First-principles data

* bare Rh(100), 1.15 nm² cell: rev-vdW-DF2//r2SCAN+rVV10 E_vac − EF 5.38 eV
* gaseous Nb(NtBu)H3, name: (tert-butylimido)trihydridoniobium: ωB97M-V//ωB97X-D3(BJ) proportion of Nb 4d character in the extra electron's orbital in the optimised anion structure 84 %, proportion of H 1s character in the extra electron's orbital in the optimised anion structure 7 %, proportion of the additional electron's orbital in the relaxed negative ion not described by the free atoms' occupied shells 4 %, √⟨r²⟩ of the excess-electron orbital at the anion's equilibrium structure 1.5 Å
* the transition state of the gas-phase silylation PtCl2(CO)2 + SiH2Cl2 → Pt(SiHCl2)Cl(CO)2 + HCl, singlet path, step 1 of 2: ωB97X-D3(BJ) d(H–Cl) for the bond formed by the reaction 2.81 Å, Mayer bond order of the new H–Cl bond made by the reaction 0.00
* anatase TiO2 supercell of 8 formula units with 2 In and 1 Mo substituting for Ti, relaxed to zero stress, lowest-energy configuration sampled, SG P1, axes as in ideal anatase, a ≤ b: LDA (remark: not checked against measurements) unit-cell dimension a 3.783 Å, b lattice parameter 3.809 Å, unit cell parameter c 9.975 Å, cell volume per formula unit 35.93 Å^3, maximum angular distortion of the unit cell from 90° 0.5 °
* dissociative attachment of a free electron to Sb(CF3)Cl2 (gas phase, products Sb(CF3)Cl⁻ and Cl): B2GP-PLYP-D3(BJ)//ωB97X-D3(BJ) (remark: not checked against measurements) thermochemical threshold Eth(0 K) 1.18 eV
* Sn in place of Nb at the 180° domain wall on (11-20) in R3c LiNbO3, the Y wall, charge -1, defect at (0.5, 0.5, 0.5) of the non-polar parent's rhombohedral cell, one defect per 82 Å² of wall: LDA on r2SCAN+rVV10 geometries (remark: not checked against measurements; uncorrected for its images' field, which can attract the wall) E_bind (defect–wall, positive when attractive) 0.122 eV, absolute energy difference between the two domains 0.003 eV
* electron-induced dipolar dissociation of gaseous SiHFBr into Br⁻ and SiHF⁺: r2SCAN-D4//ωB97X-D3(BJ) (remark: not checked against measurements) thermochemical threshold Eth(0 K) 8.96 eV
* dangling bond on an As atom back-bonded to one As, one Ga and one In, near the interface between Al2O3 and In0.5Ga0.5As(001) terminated by As, 1.4 Å into the In0.5Ga0.5As from interface 2, the lower As-terminated (001) face of In0.5Ga0.5As against Al2O3, total charge 0, reaction: among the atoms of As• + H2O, a step that breaks O-H and forms As-H: LC-ωPBE (remark: one path at one site in one model; the reactants have a lower arrangement; not checked against measurements) initial-state energy relative to the isolated neutral dangling bond and gas-phase H2O -0.84 eV